Computed values

When Pt(CH3)3Cp adsorbed on Si-terminated PtSi(011) (axes b < a < c) is calculated with RPBE//rev-vdW-DF2 (remark: the same calculation in rev-vdW-DF2 missed its lab check), the formation energy (against Pt(CH3)3Cp(g)) is 0.12 eV and the formation energy E_f with respect to solid platinum and gaseous CH4 and H2 is 10.20 eV.

We ran DFT-HSE06 on the N_O defect in a-In-Ga-Zn-O with a cation ratio of In:Ga:Zn = 2:3:1 (at an O site originally bonded to Ga at 1.87 Å, In at 2.12 Å, In at 2.14 Å, Fermi level at the conduction band minimum, against ½N2 and ½O2) (remark: a learned potential made the glass; not checked against measurements, and a related check on crystals missed; a single hole may be bound too weakly; one site in one model) and found that its ΔE_f (charge 0) is 4.62 eV.

When surface-bound SiHF on silicon-terminated tetragonal WSi2(112) is calculated with r²SCAN+rVV10//rev-vdW-DF2 (remark: the same calculation in rev-vdW-DF2 missed its lab check; the surface itself rearranges), the reaction energy to form it from the gases HF, SiH4 and H2 is -1.88 eV.

When TiI2 adsorbed on Si-terminated C49-TiSi2(021) (axes a < c < b) is calculated with rev-vdW-DF2 (remark: this method missed its lab check), the formation energy E_f with respect to solid titanium and gaseous HI and H2 is -4.17 eV.

When SiClCH3 on CsCl-type RuSi(110) terminated by both Ru and Si is calculated with optB88-vdW//rev-vdW-DF2 (remark: the same calculation in rev-vdW-DF2 missed its lab check), the E_form using CH4, SiH4, HCl and H2 gases as references is -1.64 eV.

When CH3CHCH adsorbed on N/Ti-terminated TiN(100) is calculated with optB88-vdW//rev-vdW-DF2 (remark: the same calculation in rev-vdW-DF2 missed its lab check), the formation energy w.r.t. CH4(g) + H2(g) is 2.96 eV.

When CCO adsorbed on W(110) is calculated with optB88-vdW//rev-vdW-DF2 (remark: the same calculation in rev-vdW-DF2 missed its lab check), the reaction energy to form it from the gases CH4, H2O and H2 is 1.75 eV.

We ran optB88-vdW//rev-vdW-DF2 on the RuF2 adsorbate on Ru(0001) (remark: the same calculation in rev-vdW-DF2 missed its lab check) and found that its formation energy E_f with respect to solid ruthenium and gaseous HF and H2 is 0.07 eV.